Computed values

- monoclinic Ba₂SiSe₂S₂ (space group #11): DFT (PBEsol) heat of formation -1.56 eV atom⁻¹